Simulation summary

- Sc7VO12 [C2/c], (111) surface: r2SCAN meta-GGA surface energy 1.13 J m-2
- Ca6TiO8 [Fm-3m]: HSE06 hybrid DFT E_form -3.09 eV/atom
- GaS2 [P-1]: r2SCAN+rVV10 smallest vertical gap to the next band up among states near the conduction band edge 0.89 eV, effective electron mass mn* in the direction of lowest mass 0.21 m0, maximum directional electron effective mass 1.88 m0, absolute CBM offset between spin channels 0.00 eV, energy of the next band above the CBM at the same k-point, relative to the CBM 1.23 eV, minimum VB1–VB2 splitting over states near the VBM 1.55 eV
- TaPd3Te(0 0 1) slab [Amm2], sites: 1: RPA, on RPBE's structures RPA adsorption energy of H -0.14 eV
- RbB4CN3 [Cmcm]: r2SCAN meta-GGA E_form -1.01 eV/atom
- FeTaW6Se16 [Amm2], (100) surface: r2SCAN+rVV10 surface energy 0.19 J m-2
- Mg20BeSe21 [P1]: HSEsol magnetic moment 0.00 Bohr magnetons per atom
- MgIn2Te4 [R-3m]: HSE06+D3 magnetic moment 0.00 Bohr magnetons per atom